Ba3Pd4In4 (I-43m)
functional: r2SCAN
colour parameter L*: 74
colour parameter a*: -4
b*: 0.00
CIE 1976 a,b chroma: 4

Ti$_3$SnO (titanium tin oxide) (Cmcm)
functional: r2SCAN
colour parameter L*: 77
colour parameter a*: 1
b*: 2
CIE 1976 a,b chroma: 2